Computed values

CdHg2SeS2 [Cmc21] by r2SCAN+rVV10 → hole effective mass along b 0.81 m_0, m*h,a 1.0 m_0, hole mass parallel to the c-axis 1.3 m_0
TaBaCsS4 [P21/m] by r2SCAN+rVV10 → hole effective mass along b 0.69 m_0, effective hole mass along a direction 8° from the a axis 4.3 m_0, hole effective mass at 8° from the normal to the ab plane 29 m_0